First-principles data

formula; symmetry; method; result; experiment
CaSi2O5; P-1; r²SCAN; "theoretical density 3.55 g/cc; formation energy ΔEcp relative to the most competing phases 62 meV atom⁻¹; cohesive energy 6.32 eV per atom"; -
KLaCu2Sb2S6; Pmn21; r2SCAN+rVV10; "theoretical density 4.42 g/cc; formation energy ΔEcp relative to the most competing phases 6 meV atom⁻¹; cohesive energy 4.09 eV per atom"; -
Hf24Os30Ga11; I4/m; r²SCAN; "theoretical density 16.86 g/cc; formation energy ΔEcp relative to the most competing phases 3 meV atom⁻¹; cohesive energy 7.21 eV per atom; electronic density of states at the Fermi level N(EF) 0.07 per eV per atom"; -
Mg2Sc3Hf3N8; C2/m; r²SCAN; "theoretical density 7.63 g/cc; formation energy ΔEcp relative to the most competing phases 16 meV atom⁻¹; cohesive energy 6.47 eV per atom; electronic density of states at the Fermi level N(EF) 0.11 per eV per atom"; -
KTaSeS; P63mc; r2SCAN+rVV10; "theoretical density 6.57 g/cc; formation energy ΔEcp relative to the most competing phases 66 meV atom⁻¹; cohesive energy 4.98 eV per atom"; -
Bi2O3; C2; r²SCAN; "theoretical density 8.52 g/cc; formation energy ΔEcp relative to the most competing phases 38 meV atom⁻¹; cohesive energy 3.86 eV per atom"; "Bi2O3 (P21/c): cohesive energy = 1735.6 kJ/mol (298.15 K, enthalpy of atomisation at 298 K); Bi2O3 (α (bismite), P21/c): density = 9.371 g/cm³ (X-ray)"
Sr2C3; I-43d; r²SCAN; "theoretical density 3.86 g/cc; formation energy ΔEcp relative to the most competing phases 77 meV atom⁻¹; cohesive energy 5.38 eV per atom; electronic density of states at the Fermi level N(EF) 0.28 per eV per atom"; -
Sr3Zr2O5S2; Cmc21; r²SCAN; "theoretical density 4.77 g/cc; formation energy ΔEcp relative to the most competing phases 53 meV atom⁻¹; cohesive energy 6.28 eV per atom"; -
Mn2TiGe; Fm-3m; r²SCAN; "theoretical density 6.83 g/cc; formation energy ΔEcp relative to the most competing phases 160 meV atom⁻¹; cohesive energy 4.03 eV per atom; electronic density of states at the Fermi level N(EF) 0.56 per eV per atom"; -
PbO; Ibam; r2SCAN+rVV10; "theoretical density 9.58 g/cc; formation energy ΔEcp relative to the most competing phases 9 meV atom⁻¹; cohesive energy 4.24 eV per atom"; "PbO (phase not stated): density = 9.53 g/cm³ (specific gravity; yellow lead oxide, sold as litharge), cohesive energy = 661.5 kJ/mol (298 K)"
AgCd3Te4; I-42m; r2SCAN+rVV10; "theoretical density 5.92 g/cc; formation energy ΔEcp relative to the most competing phases 74 meV atom⁻¹; cohesive energy 2.48 eV per atom; electronic density of states at the Fermi level N(EF) 0.46 per eV per atom"; -
wittichenite BiCu3S3; -; r²SCAN; "theoretical density 6.14 g/cc; formation energy ΔEcp relative to the most competing phases 11 meV atom⁻¹; cohesive energy 3.54 eV per atom"; density = 6.19 g/cm³ (wittichenite, synthetic)
Li2Zn3Sn2S8; P-4; r²SCAN; "theoretical density 3.59 g/cc; formation energy ΔEcp relative to the most competing phases 27 meV atom⁻¹; cohesive energy 3.41 eV per atom"; -
Sc2Ni12P7; P-6; r²SCAN; "theoretical density 6.82 g/cc; formation energy ΔEcp relative to the most competing phases -27 meV atom⁻¹; cohesive energy 4.97 eV per atom; electronic density of states at the Fermi level N(EF) 0.52 per eV per atom"; -
Ta3Nb2O11BrF; P1; r2SCAN+D4; "theoretical density 5.84 g/cc; formation energy ΔEcp relative to the most competing phases 77 meV atom⁻¹; electronic density of states at the Fermi level N(EF) 0.20 per eV per atom"; -
CsTa14Nb4W16S4; P4/mmm; r²SCAN; "theoretical density 14.41 g/cc; formation energy ΔEcp relative to the most competing phases 34 meV atom⁻¹; electronic density of states at the Fermi level N(EF) 0.45 per eV per atom"; -